Computed values

HSE06 on r2SCAN geometries predicts that cubic BN (F-43m) with a 6.25% Si fraction on the N sublattice (5.3×10²¹ cm⁻³) (periodic array of neutral dopants, at the undoped r2SCAN lattice, site symmetry -43m, no spin-orbit coupling) (remark: not checked against measurements; another form is close in energy, and other methods may prefer it; its carriers are neither clearly free nor bound; the valence band edge is ill-defined) has a computed band center of the majority-spin Si p states within the gap relative to E_VBM of 1.19 eV, a computed minimum energy of the majority-spin Si p impurity band in the band gap, measured from the valence-band edge of 1.02 eV, a computed top of the majority-spin Si p impurity band in the band gap, measured from the valence band maximum of 1.28 eV, an electron occupancy of the spin-up (majority) Si p level in the gap of 100 % and a majority-spin Si p gap-level weight on Si of 28 %.